DFT results

compound & space group & functional & result & observed \\
\hline
SrCa$_2$O$_3$ & P-3m1, no. 164 & r2SCAN & density ρ 4.02 g/cc; energy relative to competing phases 25 meV per atom; cohesive energy per atom 5.53 eV atom⁻¹ & - \\
Sc$_2$ZnS & Cmcm, no. 63 & r2SCAN & density ρ 4.20 g/cc; energy relative to competing phases 20 meV per atom; Fermi-level density of states 0.59 per eV per atom & - \\
HgCr2S4 & Fd-3m & r2SCAN & density ρ 5.27 g/cc; energy relative to competing phases -39 meV per atom; cohesive energy per atom 3.60 eV atom⁻¹ & density = 5.32 g/cm³ (spinel) \\
Ba$_3$Rh & Immm, no. 71 & r2SCAN & density ρ 4.41 g/cc; energy relative to competing phases 20 meV per atom; cohesive energy per atom 3.09 eV atom⁻¹; Fermi-level density of states 0.72 per eV per atom & - \\
NbS$_3$-I & P-1, no. 2 & r²SCAN+rVV10 & density ρ 4.09 g/cc; energy relative to competing phases 21 meV per atom; cohesive energy per atom 4.95 eV atom⁻¹ & density = 4.143 g/cm³ (distorted ZrSe3 type) \\
antifluorite Be$_2$C & - & r2SCAN & density ρ 2.47 g/cc; energy relative to competing phases -289 meV per atom; cohesive energy per atom 5.36 eV atom⁻¹ & density = 2.44 g/cm³ (ceramic, true specific gravity), cohesive energy = 5.12 eV per atom (cubic, atomization energy from thermochemical data at 298 K) \\
Ta2VO6 & P42/mnm & r2SCAN & density ρ 8.14 g/cc; energy relative to competing phases -47 meV per atom; cohesive energy per atom 7.12 eV atom⁻¹ & - \\
Ta$_2$Cu$_2$Be$_{15}$ & R-3m, no. 166 & r2SCAN & density ρ 5.97 g/cc; energy relative to competing phases 4 meV per atom; cohesive energy per atom 4.45 eV atom⁻¹; Fermi-level density of states 0.20 per eV per atom & - \\
BaIn6 & P4/nbm & r2SCAN & density ρ 6.56 g/cc; energy relative to competing phases 36 meV per atom; cohesive energy per atom 2.68 eV atom⁻¹; Fermi-level density of states 0.27 per eV per atom & - \\
rutile ZnF$_2$ & - & r2SCAN & density ρ 4.96 g/cc; energy relative to competing phases -2559 meV per atom; cohesive energy per atom 3.67 eV atom⁻¹ & density = 4.95 g/cm³ (tetragonal), cohesive energy = 3.63 eV per atom (heats of formation) \\
Ba$_4$P$_2$O & I4/mmm, no. 139 & r2SCAN & density ρ 4.68 g/cc; energy relative to competing phases 13 meV per atom; cohesive energy per atom 4.21 eV atom⁻¹ & - \\
Mo$_4$O$_{11}$ & Pmc2$_1$, no. 26 & r²SCAN+U & density ρ 3.99 g/cc; energy relative to competing phases 9 meV per atom & - \\
ScCo$_3$B$_2$ & P6/mmm, no. 191 & r2SCAN & density ρ 6.67 g/cc; energy relative to competing phases 7 meV per atom; cohesive energy per atom 5.56 eV atom⁻¹; Fermi-level density of states 0.33 per eV per atom & - \\
Ti$_2$Ge$_3$ & Cmce, no. 64 & r2SCAN & density ρ 6.21 g/cc; energy relative to competing phases 124 meV per atom; cohesive energy per atom 4.61 eV atom⁻¹; Fermi-level density of states 0.43 per eV per atom & - \\
Fe$_3$Pd$_{13}$ & Amm2, no. 38 & r2SCAN & density ρ 11.06 g/cc; energy relative to competing phases 17 meV per atom; cohesive energy per atom 4.33 eV atom⁻¹; Fermi-level density of states 0.61 per eV per atom & - \\
pilsenite (Bi$_4$Te$_3$) & - & optB88-vdW & density ρ 8.14 g/cc; energy relative to competing phases -9 meV per atom & density = 8.45 g/cm³ (pilsenite) \\
Ti2GaC MAX phase & P63/mmc & r2SCAN & density ρ 5.41 g/cc; energy relative to competing phases -18 meV per atom; cohesive energy per atom 5.80 eV atom⁻¹; Fermi-level density of states 0.31 per eV per atom & - \\
Ta$_3$Co$_3$C & Fd-3m, no. 227 & r2SCAN & density ρ 13.41 g/cc; energy relative to competing phases 57 meV per atom; cohesive energy per atom 6.82 eV atom⁻¹; Fermi-level density of states 0.95 per eV per atom & - \\
BaCoO2 & P3121 & r²SCAN+U & density ρ 5.63 g/cc; energy relative to competing phases -2 meV per atom & - \\
CaNi3Al2 & P6/mmm & r²SCAN+rVV10 & density ρ 5.08 g/cc; energy relative to competing phases 25 meV per atom; cohesive energy per atom 4.52 eV atom⁻¹; Fermi-level density of states 0.29 per eV per atom & - \\
ZrOTe & P4/nmm & r²SCAN+rVV10 & density ρ 6.53 g/cc; energy relative to competing phases 21 meV per atom; cohesive energy per atom 6.19 eV atom⁻¹ & - \\
ordered GaSb$_{0.125}$As$_{0.875}$ & F-43m, no. 216 & r²SCAN+rVV10 & density ρ 5.38 g/cc; energy relative to competing phases 19 meV per atom; cohesive energy per atom 3.42 eV atom⁻¹ & - \\
SrIn$_2$P$_2$ & P6$_3$/mmc, no. 194 & r²SCAN+rVV10 & density ρ 4.83 g/cc; energy relative to competing phases -72 meV per atom; cohesive energy per atom 3.65 eV atom⁻¹ & - \\
Sr$_3$Ta$_4$O$_{12}$ & Im-3, no. 204 & r2SCAN & density ρ 7.68 g/cc; energy relative to competing phases 25 meV per atom; cohesive energy per atom 6.95 eV atom⁻¹; Fermi-level density of states 0.18 per eV per atom & - \\
Th2Si3 & Imm2 & r2SCAN & density ρ 7.76 g/cc; energy relative to competing phases 59 meV per atom; cohesive energy per atom 5.80 eV atom⁻¹; Fermi-level density of states 0.65 per eV per atom & - \\
Ba$_2$Pb & Pnma, no. 62 & r2SCAN & density ρ 5.88 g/cc; energy relative to competing phases -90 meV per atom; cohesive energy per atom 3.04 eV atom⁻¹ & - \\
Y$_4$GeS$_3$ & R-3m, no. 166 & r2SCAN & density ρ 4.86 g/cc; energy relative to competing phases 61 meV per atom; cohesive energy per atom 5.63 eV atom⁻¹; Fermi-level density of states 0.26 per eV per atom & - \\
L10 NiPt & - & OFR2 & density ρ 16.32 g/cc; Fermi-level density of states 1.17 per eV per atom & - \\
Rh3In2Sn2 & C2/m & r2SCAN & density ρ 9.21 g/cc; energy relative to competing phases 121 meV per atom; cohesive energy per atom 4.31 eV atom⁻¹; Fermi-level density of states 0.57 per eV per atom & - \\
BaAs$_2$P & C2/m, no. 12 & r²SCAN+rVV10 & density ρ 4.95 g/cc; energy relative to competing phases 11 meV per atom; cohesive energy per atom 3.78 eV atom⁻¹ & - \\
Th3As2N2 & C2/m & r2SCAN & density ρ 9.18 g/cc; energy relative to competing phases -54 meV per atom; cohesive energy per atom 6.53 eV atom⁻¹ & - \\
Na$_3$MoO$_4$ & Pmn2$_1$, no. 31 & r²SCAN+U & density ρ 3.07 g/cc; energy relative to competing phases 60 meV per atom & - \\